Calculated properties

pristine surface of amorphous Al2O3, F atom (in F5W; bonded to W, and to Al of the surface; F-W 2.12 Å, F-surface Al 1.78 Å) of reacted WF6 (split into F5W (on Al and O) and F (on Al)), coverage 0.90 per nm² by HSE06 ΔSCF on r²SCAN+rVV10 geometries (remark: not checked against measurements; one small patch, and a learned potential made the glass; other products may be lower; less sure, as electrons probably drifted into a level that the hole pulls down) → core-level F 1s binding-energy shift (relative to F bonded to W in gaseous WF6) -0.75 eV
a-Hf2Si2O5N2, one N2 molecule, at one cell's bottleneck, in a ring of 4 Hf, 2 Si, 1 N and 5 O atoms, centred 1.08 Å from the nearest atom of the undisturbed glass, closest contact N to O 2.35 Å by rev-vdW-DF2 on r²SCAN+rVV10 geometries (remark: not checked against measurements; a learned potential made the glass; bonds of the glass change; for the intact gas, which may also react with the glass; the barrier is only a lower bound for its path) → barrier to permeation (highest point of the easiest path through the glass, relative to the free gas) 3.76 eV, barrier to diffusion (highest point of the easiest path through the glass, relative to the lowest site) 4.24 eV